First-principles data

Task: estimate the DFT-r2SCAN result for NiLi2Ge [F-43m, cubic].
Answer: K_0 83 GPa

Task: estimate the DFT-r2SCAN result for Y5ZnSn3 [P63/mcm].
Answer: K_0 67 GPa

Task: estimate the DFT-r2SCAN result for Co3Fe [Fm-3m, cubic].
Answer: K_0 204 GPa

Task: estimate the DFT-r2SCAN result for Zr(CO3)(OH)2 [P21, monoclinic].
Answer: K_0 90 GPa

Q: What does r²SCAN+rVV10 give for SrBaTe2 [R-3m, rhombohedral]?
A: The K_0 is 34 GPa.

Q: What does DFT-r2SCAN give for Pt10As3Te17 [P-1, triclinic]?
A: The K_0 is 45 GPa.

Task: estimate the DFT-r2SCAN result for Mn12BP23 [P1, triclinic].
Answer: K_0 120 GPa

Q: What does DFT-r2SCAN give for IrRu2W [Cmcm, orthorhombic]?
A: The K_0 is 353 GPa.